Calculated properties

Task: estimate the DFT (r2SCAN) result for an O atom (neighbours Ga at 1.86 Å (which has 3 O), In at 2.10 Å (6 O), In at 2.25 Å (6 O); 2.81 Å from the defect) at interstitial H (charge -1; as H on metal; nearest metals Ga at 1.6 Å, Zn at 2.9 Å, Ga at 3.2 Å, In at 3.2 Å and Ga at 3.3 Å) in InGaZnO<sub>4</sub> (amorphous) (remark: such values missed their lab check; a learned potential made the glass; usually not the lowest form at this charge).
Answer: electric quadrupole coupling constant C_Q of the O-17 nucleus 5.26 MHz and EFG asymmetry parameter η 0.32

Task: estimate the PBEsol on r²SCAN+rVV10 geometries result for an unsupported 8-cation-layer (100) slab cleaved from ferroelectric o-Hf<sub>0.5</sub>Zr<sub>0.5</sub>O<sub>2</sub> (Pca21) (polar axis c, Hf and Zr in alternate planes, bare) (remark: not checked against measurements).
Answer: γ<sub>surf</sub> (mean of both faces) 1.55 J/m², excess energy over the monoclinic bulk crystal (space group P21/c) 363.6 meV per cation, E<sub>rel</sub> of the parent crystal (reference: bulk monoclinic P21/c) 55.2 meV per cation and vacuum level of the positively polarized surface relative to the negatively polarized surface -0.27 eV

Q: What does r²SCAN on r²SCAN+rVV10 geometries give for a surface Si atom (bonded to 3 Si, and to O of the adsorbate; 0.4 Å below the adsorbate-free surface's top heavy atom) beside intact adsorbed CF3COOH on bare Si(100), with buckled dimers (p(2×2)) (coverage 0.85 per nm²) (remark: at best metastable, as a reacted form is lower)?
A: The ground-state QTAIM charge of Si is 0.70 e and the Bader atomic charge q(Si) in the core-hole final state, hole charge counted is -0.34 e.

Q: What does rev-vdW-DF2//r²SCAN+rVV10 give for an inhibitor layer of trimethylamine (bound by NMe3 → NMe3*) on amorphous HfO<sub>2</sub> with 6.7 OH/nm² (1.19 nm² cell) (remark: r2SCAN+rVV10 missed its lab check on layers' densities and losses; one more molecule would fit; one patch of a glass that a learned potential made; this layer may not form)?
A: The reaction energy per molecule for raising the grafting density from 0.8 to 1.7 nm⁻² is -0.56 eV and the reaction energy per molecule for raising the grafting density from 1.7 to 2.5 nm⁻² is -0.55 eV.